Simulation summary

* one Cl2 molecule on free-standing monolayer h-BN with a ten-atom hole (two fused rings) whose 8 rim atoms each carry one H, the relaxed defect's two sides differ, and one is called the upper: transition-state theory on r2SCAN+rVV10 (remark: not checked against measurements; the molecule can also react with the sheet; rough, by a factor of ten or more; no tunnelling) log10(rate/s⁻¹) for single-pore barrier crossing from the gas (p = 1 bar, T = 25 °C) 2.0, log10(A/s⁻¹) for barrier crossing through the sheet, per pore, from the gas at 1 bar and 25 °C 4.5, log10(rate/s⁻¹) for single-pore barrier crossing from the gas (p = 1 bar, T = 400 °C) 3.9, log10(A/s⁻¹) for barrier crossing through the sheet, per pore, from the gas at 1 bar and 400 °C 5.0
* amorphous In-Ga-Zn oxide (In:Ga:Zn = 10:1:1), In atom (bonded to 5 O; 3.56 Å from the defect) at interstitial H (charge -1; as H on metal; nearest metals In at 1.8 Å, In at 2.1 Å, Ga at 2.9 Å, In at 3.6 Å and In at 3.7 Å): LAK on r2SCAN geometries (remark: such values missed their lab check, which had only other elements; a learned potential made the glass; usually not the lowest form at this charge) ¹¹⁵In quadrupolar coupling constant C_Q 246 MHz
* bare a-Al2O3, O atom (bonded to O and Al of the surface) of adsorbed atomic O, coverage 0.90 per nm²: r2SCAN ΔSCF on r2SCAN+rVV10 geometries (remark: one small patch, and a learned potential made the glass; less sure, as electrons probably drifted into a level that the hole pulls down) binding energy E_b of the oxygen 1s level with respect to the vacuum level of the surface without adsorbates (calibrated to one measured line) 537.31 eV, XPS chemical shift of O 1s from the substrate component 0.44 eV, final-state (screening) contribution to the O 1s binding energy shift from the substrate line 0.06 eV
* a-In-Zn-O (cation ratio In:Zn = 1:3), O atom (bonded to 2 In and 2 Zn at 2.00 to 2.34 Å), defect-free, quenched sample 4: HSE06 on r2SCAN geometries (remark: such values missed their lab check; a learned potential made the glass) ¹⁷O quadrupole coupling C_Q (eQV_zz/h) -1.76 MHz
* (110) surface of NiF2, reaction Ni* + 2 F* + CH4(g) → Ni vacancy + NiF(CH3)(g) + HF(g) at a top Ni atom (originally bonded to 5 F), 1.20 nm² cell: r2SCAN+rVV10 (remark: this method missed its lab check on which materials etch) net reaction energy per atom removed 6.93 eV
* amorphous In-Zn oxide (In:Zn = 1:2), H atom (neighbours Zn at 1.69 Å (which has 4 O), In at 2.06 Å (5 O); nearest O at 2.23 and 2.48 Å) with the most spin in its sphere at interstitial H (charge 0; as H on metal; nearest metals Zn at 1.7 Å, In at 2.1 Å, In at 2.5 Å, Zn at 2.9 Å and Zn at 3.0 Å): HSE06 on r2SCAN geometries (remark: a learned potential made the glass; the structure isn't a minimum in HSE06; this form is never the stable one in HSE06) atomic s spin population ρ_s in the PAW sphere 0.198 electrons
* OH-terminated α-cristobalite SiO2(101) bearing 4.9 single Si–OH groups per square nanometer, surface O atom (bonded to Si, and to Mo of the adsorbate; 0.3 Å below the adsorbate-free surface's top heavy atom) beside the adsorbed product of the step O-MoCl4* + AlMe3 → O-MoMeCl3* + AlMe2Cl (earlier: MoCl5 binds at O-H and loses Cl as HCl), coverage 0.61 per nm²: HSE06 ΔSCF on r2SCAN+rVV10 geometries (remark: its lab check passed, but had no case like this; the product may have lower forms) binding energy E_b of the oxygen 1s level with respect to the vacuum level of the surface without adsorbates (calibrated to one measured line) 538.39 eV, XPS chemical shift of O 1s from the substrate component 0.44 eV
* reaction Rh(cod)(Cp)* + H* → Rh(cod)* + CpH* on Rh(111) precovered with 5.1 H per nm², 1.57 nm² cell, cod: 1,5-cyclooctadiene: harmonic transition-state theory on rev-vdW-DF2 (remark: this method missed its lab check on clean surfaces' barriers; the path may rise further; a lower path may have been missed; only an estimate, as no saddle converged; may be too fast, as any rise to the separated fragments isn't counted) log10 of the forward rate constant in s⁻¹ at 200 °C, per site at unit coverages 4.8, log10 of the forward rate constant in s⁻¹ at 300 °C, per site at unit coverages 6.2, log10 of the forward rate constant in s⁻¹ at 400 °C, per site at unit coverages 7.3
* columbium (Nb) in Im-3m, #229, C at a vacancy trap site, vacancies in equilibrium, under 1 bar each of CH4 and H2, if no compound forms: r2SCAN+rVV10 on rescaled r2SCAN geometries (remark: not checked against measurements) log₁₀ c_eq (dissolved C atoms per host atom, T = 100 °C) -24.5, log₁₀ c_eq (dissolved C atoms per host atom, T = 400 °C) -10.6, log₁₀ c_eq (dissolved C atoms per host atom, T = 800 °C) -4.0
* one Pd atom on free-standing pristine monolayer h-BN, at 2% biaxial tension, where it lands: r2SCAN+rVV10 (remark: this method missed its lab check) distance from the sheet's mid-plane 2.06 Å
* pristine (001) facet of monoclinic-phase HfO2, ordered monolayer of the thiol C6H6S (R-SH → RS* + H*, R = phenyl, H* on a surface anion), 2.53 molecules per nm², 2 per cell: r2SCAN+rVV10 on rev-vdW-DF2 geometries (remark: not checked against measurements; includes a rearrangement of the surface) reaction energy per molecule relative to the uncoated surface and gas-phase molecules (negative = favorable) -2.18 eV
* In2O3 in the amorphous phase, O vacancy (charge +1; the missing O was bonded to 4 In; nearest metals In at 1.9 Å, In at 2.2 Å, In at 2.3 Å, In at 2.6 Å and In at 3.6 Å): LAK on r2SCAN geometries (remark: not checked against measurements; a learned potential made the glass; it may ionize in a larger cell; this form is never the stable one in HSE06) square root of the second central moment of the full EPR spectrum due to In, Ga and H hyperfine interactions 235.9 mT, standard deviation σ of the entire In, Ga and H hyperfine pattern in ESR after removing the nucleus with the largest contribution 74.5 mT, spin-density participation ratio normalised to a cell of about 180 atoms 0.062
* InGaZnO4 in the amorphous phase, O atom (neighbours Ga at 1.88 Å (which has 4 O), Zn at 1.95 Å (4 O), Ga at 1.98 Å (4 O), Zn at 2.26 Å (5 O)), defect-free, quenched sample 5, 1 eV broadening, energy scale calibrated to ZnO's measured peak: LAK with a full core hole on r2SCAN geometries (remark: not checked against measurements; a learned potential made the glass) oxygen K-edge photoabsorption cross section at peak 1 of 2 1.24 Mb, maximum cross-section σ_max of O K-edge absorption peak 2 of 2 1.24 Mb
* perovskite-phase SrTiO3 with Zr occupying 1 of the Ti sites in 4 formula units, (110) film at -2% biaxial strain, space group P1, pseudocubic axes a ≤ b, single domain at 0 K and fixed strain: LDA (remark: the same calculation in r2SCAN+rVV10 missed its lab check; for one orientation of the dopants; seems to include a switch that may be irreversible; the cell is polar, so this may be a frozen ferroelectric's response; omits the quantum motion that keeps real SrTiO3 non-polar) through-thickness large-signal dielectric constant κ for a ±1 MV/cm field swing 198, out-of-plane induced polarization at 1 MV/cm (stiffer sense) 6.22 μC/cm2, capacitive energy density at 1 MV/cm (E ⊥ film plane, stiffer bias direction) 2.89 J/cm³
* gaseous TMDSO, name: 1,1,3,3-tetramethyldisiloxane: ωB97M-V//ωB97X-D3(BJ) vertical ionization energy 10.12 eV, adiabatic ionisation energy 9.39 eV
* w-InN with a 180° domain wall on (21-30), an IDB* with a kink every 2½ cells, whose step moves those kinks, at -4% biaxial strain across the polar axis: r2SCAN (remark: not checked against measurements; one structure has almost no gap) DW energy 293.1 mJ/m², domain-wall migration barrier per unit area 211.1 mJ/m²